compound	symmetry	case	functional	remark	result
Hf2VS4Se2	C2/m	-	LDA	-	N(E) within ~0.2 eV of E_F 0.514 states/eV per atom; degree of spin polarisation around E_F 88.60 %; largest atomic spin magnetic moment 1.035 Bohr magnetons
Sc2FeC2(001) slab	C2/m	10.8-Å-thick slab	r2SCAN	-	N(E) within ~0.2 eV of E_F 0.475 states/eV per atom; degree of spin polarisation around E_F 1.72 %; largest atomic spin magnetic moment 1.699 Bohr magnetons
Ru3Ir2Ni	P3m1	-	HSE06	-	N(E) within ~0.2 eV of E_F 0.734 states/eV per atom
AuInBi(11-20) slab	P63mc	6.7-Å-thick slab	rev-vdW-DF2	doubtful	N(E) within ~0.2 eV of E_F 0.527 states/eV per atom
RuIrCuAl(110) slab	P4mm	6.1-Å-thick slab	LDA	-	N(E) within ~0.2 eV of E_F 1.040 states/eV per atom
Ni2AuIn(100) slab	I-4m2	3.8-Å-thick slab	PBEsol	-	N(E) within ~0.2 eV of E_F 1.179 states/eV per atom; degree of spin polarisation around E_F -51.21 %; largest atomic spin magnetic moment 0.390 Bohr magnetons
ordered W0.5Mo0.5GeSi(110) slab	P4/mmm	6.9-Å-thick slab	HSE12s+SOC	-	N(E) within ~0.2 eV of E_F 0.607 states/eV per atom
TiV2(10-10) slab	P63/mmc	13.0-Å-thick slab	LDA	-	N(E) within ~0.2 eV of E_F 1.682 states/eV per atom
Co3Zn2Ge2(0001) slab	R-3m	6.4-Å-thick slab	HSE06	-	N(E) within ~0.2 eV of E_F 0.329 states/eV per atom
SrPdAuSn2(100) slab	P4/nmm	4.7-Å-thick slab	r2SCAN+SOC	doubtful	N(E) within ~0.2 eV of E_F 0.620 states/eV per atom
MgCu5(100) slab	C2/m	11.6-Å-thick slab	MS0	-	N(E) within ~0.2 eV of E_F 0.350 states/eV per atom
Y2ZrCo2(100) slab	Immm	3.8-Å-thick slab	HSE06	-	N(E) within ~0.2 eV of E_F 0.397 states/eV per atom
Rh3GeBi2(100) slab	Cmc21	5.8-Å-thick slab	r2SCAN	-	N(E) within ~0.2 eV of E_F 0.644 states/eV per atom
ordered Zr0.2Ti0.8(110) slab	I4/m	13.9-Å-thick slab	optB88-vdW	-	N(E) within ~0.2 eV of E_F 1.556 states/eV per atom
LaRhSn2	Cmcm	-	r2SCAN+SOC	-	N(E) within ~0.2 eV of E_F 0.448 states/eV per atom
BaBi5(100) slab	Immm	10.1-Å-thick slab	r2SCAN+SOC	doubtful	N(E) within ~0.2 eV of E_F 0.570 states/eV per atom